First-principles data

NaBeP(11-20) (P6_3/mmc), 9.2 Å thick layer | DFT-r2SCAN | electron affinity (EA): 2.76 eV
BaGaSbF(100) (P4/nmm), 9.6 Å thick layer | r2SCAN+SOC | electron affinity (EA): 3.07 eV
VW4Si10 (Fmmm) | PET-OMat-S (machine-learned potential) | lowest ω_opt(Γ) (< 0 if imaginary): 85.73 cm^-1
MoSSe (Pnnm), isolated sheet, layer count 2 | r2SCAN+rVV10 | VBM depth below vacuum: 5.52 eV
Zr3S2Se4, V_{Se}[0] (site 2 of 2) in a sheet, 27 atoms/cell | r2SCAN+rVV10 (remark: doubtful) | WF: 4.95 eV
RhPt4Cu7 (P-3m1) | MACE-MPA-0 (machine-learned potential) | B0: 188 GPa
RhPtNi2(100) (I-4m2), 5.5 Å thick layer | PBEsol+DMFT | theoretical band gap Eg: 0.00 eV
NbMo4Cr (P4/mmm) | MACE-MPA-0 (machine-learned potential) (remark: without LO-TO splitting) | highest Γ-point phonon frequency: 272 cm^-1